Calculations on As2AuBa2Hg (P-6m2, hexagonal) with vdW-DF-C09 (remark: doubtful: it relaxed to a cell whose proportions differ from the given one's by over 8%) yield a density of states within about 0.2 eV of the Fermi level of 0.399 states/eV per atom.
Experiment gives CrSi (P213) a Young's modulus of 269.78 GPa. Calculations on CrSi (P213, cubic) with PET-OMAD-S (machine-learned potential) yield a shear modulus (Hill average) of 105.7 GPa, a Young's modulus (Hill average) of 270.9 GPa, an elastic constant C11 of 327.4 GPa, an elastic constant C12 of 145.9 GPa, an elastic constant C44 of 117.1 GPa and a Poisson's ratio (Hill average) of 0.281.
With HLE16, we obtain for LaNbO6Pb2 (I4/m, tetragonal) a mean electronic relative permittivity of 5.889, a long-wavelength refractive index (mean over directions) of 2.427 and a birefringence (extraordinary less ordinary index) of 0.082.
Calculations on Ni2W (Immm, orthorhombic) (-2% (001) biaxial strain) with r2SCAN yield a lowest optical phonon at the zone centre (negative if imaginary) of 152.2 cm⁻¹.
Calculations on Mg4CdO5 (C2/m) (on the lattice of Mg4ZnO5) with SG4 yield a computed band gap of 3.08 eV.
Calculations on Cu2Ga2SSe3 (C2, monoclinic) with HSE06 yield a lattice constant a of 12.26 Å, a lattice constant b of 5.590 Å, a lattice constant c of 5.566 Å, a density of 5.215 g/cm³, a mean distance to the nearest neighbour of 2.351 Å and a β of the conventional cell of 116.6 °.
With PBEsol, we obtain for SeTe2Zn3 (Cc, monoclinic) a formation energy of -0.48 eV per atom.
Calculations on CdMg2SeTe2 (C222) with HSE06 yield an electron effective mass of 0.14 electron masses.
With PBEsol, we obtain for InGaSSe2 (Cc) (-1% biaxial strain in the (010) plane) a computed smallest direct gap of 0.980 eV.
Calculations on La2MgNTl (P4/mmm, tetragonal) with PBEsol yield a volume of 23.2 Å³ per atom.
Calculations on F7KLuY (Amm2, orthorhombic) with MS-PBEl yield a volume of 17.2 Å³ per atom.
Calculations on BBiCa3O3 (P63/mmc, hexagonal) with RS-DDH yield a computed smallest direct gap of 2.896 eV.